ordered PdSe0.5S1.5 (Pc), two-dimensional crystal, 2-layer by HSE06 → theoretical E_g 1.28 eV
Ni4Cu5 (I4/mmm) by PBEsol → theoretical E_g 0.00 eV
V4Mo, slab cut parallel to the (0001) plane, film thickness ~9 Å, {111}-oriented with respect to the parent cubic axes, Nb in place of the outermost V by PBEsol → theoretical E_g 0.00 eV
ZrFeP (Pnma) by mBEEF → theoretical E_g 0.00 eV
CoNiCu2 (R3m), (11-20) surface, 5.0 Å film by HISS → theoretical E_g 0.00 eV
ZrSn3O8 (Immm) by r2SCAN+rVV10 → theoretical E_g 2.49 eV
ordered CdSe0.5Te0.5 (I-42d), (110) surface plane, t_film = 8.9 Å by BLYP → theoretical E_g 1.28 eV
Ga2Si2O7 (P21/c), (010) surface plane, t_film = 14.1 Å by r2SCAN → theoretical E_g 3.52 eV
Ta3WRu2 (Imma), (001) surface plane, t_film = 6.7 Å by HSE06 → theoretical E_g 0.00 eV
TiCu2 (Cmcm), (100) surface, 7.9 Å film by HSE06 → theoretical E_g 0.00 eV
Mg3IrGa3Ge2 (P-62m), (10-10) surface plane, t_film = 5.9 Å by MGGAC → theoretical E_g 0.00 eV
SrAu2AgAl2, (11-20) film, about 9 Å thick, with Mg for the outermost Ag by PBEsol → theoretical E_g 0.00 eV